Calculated properties

optPBE-vdW run on Ca2MnBr6 (C2/m), sheet, 2 layers finished: conduction-band effective mass = 1.66 m0
HSE06 run on La2 N3 O1 Ta1 (Immm, No. 71) (remark: doubtful) finished: conduction-band effective mass = 0.29 m0
rev-vdW-DF2 run on In1 Se3 Y1 (R3m, No. 160) finished: conduction-band effective mass = 0.16 m0
HSE06+D3(BJ) run on o-silicon diphosphide (Pnma, No. 62), ultrathin sheet, 2-layer-thick film finished: conduction-band effective mass = 0.25 m0
r2SCAN run on Br1 Cl3 Fr3 K1 (Amm2, No. 38) finished: conduction-band effective mass = 0.38 m0
r2SCAN+D4 run on Cd1 F1 O2 Sb1 (P2_1/m, No. 11) finished: conduction-band effective mass = 1.15 m0
LDA run on Be2SnGeP4 (I-4) finished: conduction-band effective mass = 0.35 m0
r2SCAN run on YScCu2O2Se2 (P4mm) finished: conduction-band effective mass = 2.00 m0
HSE06 run on Hg4 Mg2 S1 Se5 (P1, No. 1) finished: conduction-band effective mass = 0.09 m0
r2SCAN run on Al2 Ba1 Se4 (Cccm, No. 66) finished: conduction-band effective mass = 0.54 m0
r2SCAN+D3(BJ) run on zirconium(IV) sulfide (R-3m, No. 166), ultrathin sheet, 5-layer-thick film finished: conduction-band effective mass = 0.51 m0
HISS run on Br6 Sr1 Th1 (Pmma, No. 51) finished: conduction-band effective mass = 1.31 m0
r2SCAN run on O6 Ra2 Sb1 Sc1 (Fm-3m, No. 225) finished: conduction-band effective mass = 0.59 m0
r2SCAN run on Na2HOBr (P21/m) finished: conduction-band effective mass = 0.38 m0
PBEsol run on Rb2TeCl4I2 (I4/m) finished: conduction-band effective mass = 0.54 m0
LMBJ run on Cd5 S1 Se2 Te2 (Imm2, No. 44) finished: conduction-band effective mass = 0.17 m0
r2SCAN run on Ba2CdZnO2S2 (P3m1) finished: conduction-band effective mass = 0.28 m0
r2SCAN+D3(BJ) run on aluminium niobate (I4_1md, No. 109) finished: conduction-band effective mass = 2.02 m0
PBEsol run on Al6 As5 P1 (Cm, No. 8) (remark: doubtful) finished: conduction-band effective mass = 0.31 m0
r2SCAN+D3(BJ)-ATM run on ordered Mg0.25Cd0.75Se (P-43m, No. 215) finished: conduction-band effective mass = 0.14 m0
HSE06 run on Pb3CdSSe3 (Imm2), sheet, 1 layer finished: conduction-band effective mass = 0.23 m0
r2SCAN+D3(BJ) run on In1 Sb1 Se1 (Pm, No. 6) finished: conduction-band effective mass = 0.36 m0
PBEsol run on Li1 N3 Zr2 (P-3m1, No. 164) (remark: doubtful: it relaxed to a cell whose proportions differ from the given one's by over 8%) finished: conduction-band effective mass = 0.68 m0
r2SCAN run on ordered Sn0.5Ge0.5Se (P2_1/c, No. 14) finished: conduction-band effective mass = 0.31 m0